Simulation summary

compound & space group & system & functional & result \\
\hline
ScAlP2 & P3m1 & - & HSE06 hybrid DFT & computed band-gap energy 2.53 eV \\
indium monosulfide (InS) & - & two-dimensional (2D) nanosheet & PBE+D4 & ionization potential (IP) 6.40 eV \\
ordered W0.5Mo0.5Se2 & P-6m2 & +1% biaxial strain in the (0001) plane & PET-MAD-S 1.6+D3(BJ) (machine-learned potential) & E(ε) − E(0) 2.617 meV/atom; mean in-plane normal stress in the tension-positive convention 1.974 GPa \\
Ni2PtPd & I4/mmm & - & EAM (force field) & incompressibility 200 GPa \\